{"compound": "Si0.5Ge0.5(100)-2×1 with one Cl saturating the dangling bond of each dimer atom", "system": "etch step (*Si)GeCl3 → *SiCl + GeCl2(g) (GeCl2 leaving; once the site has reacted with 2 HCl), Ge center with initial d(Ge–Cl) = 2.15, 2.16, 2.16 Å and d(Ge–Si) = 2.45 Å, breaking both the 2.16 and 2.45 Å bonds, cell area 1.22 nm²", "method": "HSE06-D3(BJ)//r2SCAN+rVV10", "remark": "includes the strain of a crowded layer; its k-points omit Γ, so the gap may be too wide; may include the relief of strain in an etched pit; one random arrangement of the alloy", "calculated electronic band gap of the thin slab model at the end of the step, including surface states, with any evolved gas removed [eV]": 2.09, "highest occupied energy level of the slab relative to vacuum after the reaction step and removal of any gaseous product [eV]": -6.58, "vacuum-aligned lowest unoccupied level of the product slab, free of gaseous products [eV]": -4.49}
{"compound": "interstitial H at the coherent interface of C54 TiSi2(001) with O-terminated α-quartz SiO2(0001)", "system": "most stable interstitial site, one solute atom per 0.59 nm², matched at 1:1 surface cells, rotated by 0.1°, SiO2 strained by -2.9% and -3.4%, with a the shortest axis and c the longest", "method": "DFT (r2SCAN)", "remark": "not checked against measurements; an idealized interface, with no sites tried inside the SiO2", "segregation energy, E_seg, with the solute at an interstitial site in bulk TiSi2 as reference (negative for attraction) [eV]": -0.58}